DFT results

Calculations on MnWC2 (Amm2) with PBEsol yield an energy of formation of 0.6 eV per atom.

Calculations on Li3AgCr2O6 (C2/m) with PBE+U yield an energy of formation of -1.9 eV per atom.